{"formula": "Cs2PbO3", "sg": "Cmcm", "xc": "HSE03", "calculated bandgap energy [eV]": 2.7}
{"formula": "TiPtSi", "sg": "Pnma", "xc": "DFT (PBEsol)", "calculated bandgap energy [eV]": 0.0}